Calculated properties

formula, space group, case, theory, remark, result
bixbyite In2O3, Ia-3, "F on O's site next to interstitial F, charge +1, spin 1/2, about C1 symmetry", r2SCAN on HSE06 geometries, -, total fluorine spin population 0.03 electrons; total indium spin population -0.02 electrons; total oxygen spin population 0.99 electrons
wurtzite gallium mononitride, #186, "F–P defect pair (F_{i}–P_{N}), spin-1/2 center with charge 0, near-Cs symmetry", r2SCAN on HSE06 geometries, this charge is never the stable one, total fluorine spin population 0.13 electrons; total gallium spin population 0.18 electrons; total nitrogen spin population 0.30 electrons; total phosphorus spin population 0.38 electrons
monoclinic hafnium(IV) oxide, -, "F–F defect pair (F_{i}–F_{O}), S = 1/2 center of charge +1 and roughly C1 symmetry, on the O site coordinated by 3 Hf at 2.08 Å on average", PBEsol on HSE06 geometries, "a lower, rearranged state exists", total fluorine spin population 0.09 electrons; total hafnium spin population -0.01 electrons; total oxygen spin population 0.92 electrons
rutile GeO2, P42/mnm, "F on O's site next to a vacancy of Ge, charge -2, spin 1/2, about Cs symmetry", r2SCAN on HSE06 geometries, -, total fluorine spin population 0.00 electrons; total germanium spin population -0.03 electrons; total oxygen spin population 1.02 electrons
monoclinic zirconium(IV) oxide, -, "H–F defect pair (H_{i}–F_{O}), S = 1/2 center of charge +1 and roughly C1 symmetry, on the O site coordinated by 3 Zr at 2.09 Å on average", r2SCAN on HSE06 geometries, this charge is never the stable one, total fluorine spin population 0.01 electrons; total hydrogen spin population 0.01 electrons; total oxygen spin population 0.31 electrons; total zirconium spin population 0.67 electrons
sinoite (disilicon dinitride oxide), -, "vacancy–F defect pair (v_{Si}–F_{O}), defect charge -2, electron spin 1/2, point symmetry ~C1", HSE06, -, total fluorine spin population 0.00 electrons; total nitrogen spin population 0.97 electrons; total oxygen spin population 0.00 electrons; total silicon spin population 0.03 electrons
InGaZnO4, P2/m, "F on O's site next to interstitial F, Ga and Zn ordered in rows, charge +1, spin 1/2, on the O site with 2 Ga and 2 Zn at a mean 1.99 Å, about C1 symmetry", HSE06, -, total fluorine spin population 0.02 electrons; total gallium spin population -0.01 electrons; total indium spin population 0.00 electrons; total oxygen spin population 0.99 electrons; total zinc spin population 0.01 electrons
low quartz (silicon(IV) oxide), -, "F–N defect pair (F_{i}–N_{O}), defect charge -1, electron spin 1/2, point symmetry ~C1", PBEsol on HSE06 geometries, -, total fluorine spin population 0.11 electrons; total nitrogen spin population 0.79 electrons; total oxygen spin population 0.08 electrons; total silicon spin population 0.02 electrons
beta-gallium sesquioxide, #12, "vacancy–F defect pair (v_{Ga}–F_{O}), defect charge +1, electron spin 3/2, Ga site with 4 bonds to O averaging 1.84 Å plus O site with 3 bonds to Ga averaging 1.91 Å, symmetry close to Cs", r2SCAN on HSE06 geometries, the ground state is unsure, total fluorine spin population 0.00 electrons; total gallium spin population -0.06 electrons; total oxygen spin population 3.06 electrons
B4 zinc monoxide, -, "N–F defect pair (N_{O}–F_{O}), spin-1/2 center with charge +1, near-Cs symmetry", DD-PBE0 on HSE06 geometries, -, total fluorine spin population 0.00 electrons; total nitrogen spin population 0.68 electrons; total oxygen spin population 0.19 electrons; total zinc spin population 0.14 electrons
zinc-blende SiGe, F-43m, "vacancy of Ge next to interstitial F, an ordered alloy, charge -1, spin 1, about Cs symmetry", DD-PBE0 on HSE06 geometries, -, total fluorine spin population 0.05 electrons; total germanium spin population 1.25 electrons; total silicon spin population 0.71 electrons